r2SCAN+rVV10 predicts that HNEt2 adsorbed on bare Cu(111) (coverage 1.14 per nm², intact) has a shortest adsorbate–surface N–Cu distance of 2.13 Å, a largest change in C–N bond distance upon adsorption of 0.030 Å and a largest change in C–H bond distance upon adsorption of -0.013 Å.